DFT results

| formula | symmetry | system | method | volume [Å³ per atom] |
|---|---|---|---|---|
| Pb3SnTe4 | R-3m | - | GGA-PBEsol | 32.8 |
| Li2AlGaI8 | C2 | -1.5% uniaxial strain along [001] | r²SCAN | 41.0 |
| ordered In2.5Ga0.5S4 | I-4 | - | r²SCAN+SOC | 23.4 |
| In2WO6 | P-31m | - | LDA | 11.6 |
| CsMgAgS2 | Cmme | +1.5% equibiaxial strain in (010) | HSE | 28.9 |
| IrPtSi2 | Pmn21 | - | r²SCAN | 14.6 |
| SrPdH6 | R-3m | uniaxial [0001] strain of -1.5% | OFR2 | 9.9 |
| Na2AcYS4 | P2/m | external pressure of 6 GPa | HSE | 22.4 |
| BeZn3Te4 | P-4m2 | -1.2% equibiaxial strain in (100) | GGA-PBEsol | 26.0 |
| CsRbPtC2 | P3m1 | - | N12 | 27.8 |
| ordered NiAl0.5Ga0.5 | P4/mmm | - | HSE12 | 11.8 |
| Al4GaP4As | Imm2 | - | PET-OMat-S (machine-learned potential) | 21.4 |